Calculated properties

When one Kr atom in non-crystalline Ta2O5 (at one cell's bottleneck, in a ring of 6 Ta and 6 O atoms, centred 1.97 Å from the nearest atom of the undisturbed glass, closest contact Kr to O 2.75 Å, at the transition state) is calculated with r2SCAN+rVV10 (remark: a learned potential made the glass; bonds of the glass change), the Bader charge on Kr is 0.01 e, the maximum displacement d_max of any glass atom is 0.82 angstrom and the ΔE_strain of the amorphous host is 1.04 eV.